compound & symmetry & case & method & remark & result \\
\hline
monoclinic ZrO2 & P21/c & Nb on Zr's site next to interstitial H, charge -1, C1 symmetry, local vibrational mode: the 2nd highest of 3 & PBEsol at r2SCAN's lattice & - & harmonic wavenumber 1175 cm-1 \\
OH-terminated amorphous SiO$_{2}$ (4.1 OH nm⁻²) & - & band of the antisymmetric C-H stretch of CH2 bonded to two C (mixed with the antisymmetric C-H stretch of CH2 bonded to C and Si; one mode per cell) at the reacting site after the step O-H* + Si(nPr)(OMe)3 → O-Si(nPr)(OMe)2* + MeOH, simulation cell of 1.5 nm² & rev-vdW-DF2 & such values missed their lab check in r2SCAN+rVV10; one small patch, and a learned potential made the glass; the product may have lower forms & harmonic wavenumber 2969 cm-1 \\
diamond cubic Si & Fd$\bar{3}$m & (B$_\text{Si}$ + Te$_\text{Si}$) complex, charge 0, Cs but nearly C3v symmetry, local vibrational mode: the highest of 2 & r2SCAN & a nearby empty level may soften the modes too much & harmonic wavenumber 651 cm-1; harmonic wavenumber for a supercell of 64 lattice sites with single-k-point sampling 660 cm-1; mode wavenumber in the harmonic approximation (defect B as B-10 rather than B-11) 676 cm-1 \\
clean (0001) face of α-phase Al$_{2}$O$_{3}$ & - & band of the rock of CH3 bonded to N (the 2nd highest in wavenumber of 3 such; one mode per cell) at the reacting site after the step SiMe3(NMe2) → SiMe3* + NMe2*, simulation cell of 1.4 nm² & rev-vdW-DF2 & such values missed their lab check in r2SCAN+rVV10; the product may have lower forms & harmonic wavenumber 1123 cm-1 \\
otherwise H-covered 4H-SiC(11-20) & - & band of the Si-H stretch of SiH bonded to three C (the higher in wavenumber of 2 such; 2 modes per cell) at the reacting site before the step SiH4(g) → SiH3* + H* (at two bonded surface atoms (bare Si and bare C)), 1.1 nm² cell & rev-vdW-DF2 & - & harmonic freq. (intensity-weighted avg.) 2130 cm-1 \\
zinc blende SiGe & - & C$_\text{i}$, an ordered alloy, charge 0, C2v symmetry, local vibrational mode: the 2nd highest of 3, mainly a stretch of Ge-C & r2SCAN & - & harmonic wavenumber 788 cm-1; harmonic wavenumber for a supercell of 64 lattice sites with single-k-point sampling 772 cm-1; harmonic frequency with ¹³C substituted for ¹²C at the defect C atom 761 cm-1 \\
diamond-cubic Ge & - & (Si$_\text{Ge}$ + Sn$_\text{Ge}$) complex, at the measured lattice, charge 0, C3v symmetry, local vibrational mode: the 2nd highest of 2, mainly a stretch of Sn-Si & HSE06 & - & harmonic wavenumber for a supercell of 64 lattice sites with single-k-point sampling 371 cm-1 \\
hydroxyl-terminated monoclinic HfO$_{2}$($\bar{1}$11) with 2.3 terminal and 2.3 bridged OH per nm² & - & band of the antisymmetric Hf-O stretch of O bonded to C and two Hf (mixed with the skeletal bend at Hf bonded to seven O; one mode per cell) at the reacting site after the step O-H* + Hf(OMe)4 → O-Hf(OMe)3* + MeOH, simulation cell of 1.3 nm² & PBEsol & such values missed their lab check in r2SCAN+rVV10; the product may have lower forms; less sure, as it couples to atoms that were held & harmonic wavenumber 473 cm-1 \\
beta-Si3N4 & P63/m & vacancy of N next to interstitial H, charge -3, Cs symmetry, local vibrational mode: the highest of 2, mainly a stretch of Si-H & r2SCAN & - & harmonic wavenumber 1769 cm-1; harmonic frequency with the defect's H replaced by D 1269 cm-1; harmonic frequency with one ²⁸Si atom 1.56 Å from the defect's H replaced by ³⁰Si 1767 cm-1 \\
AlN(10$\bar{1}$0) with 1 ML NH$_{2}$ atop surface Al and 1 ML H atop surface N (one per site) & - & band of the bend of NH bonded to three Al (the higher in wavenumber of 2 such; 2 modes per cell) at the reacting site before the step N-H* + SiMe3(NMe2) → N-SiMe3* + HNMe2, simulation cell of 0.9 nm² & PBEsol & - & harmonic freq. (intensity-weighted avg.) 983 cm-1 \\
sinoite (Si$_{2}$N$_{2}$O) & - & (C$_\text{N}$ + C$_\text{N}$) complex, charge +2, C1 symmetry, local vibrational mode: the 2nd highest of 2, mainly a stretch of Si-C, in a phonon gap & HSE06 at r2SCAN's lattice & its lab check passed, but had no case like this; the structure may be metastable in r2SCAN; may lie within the host's longitudinal optical band & harmonic wavenumber 798 cm-1 \\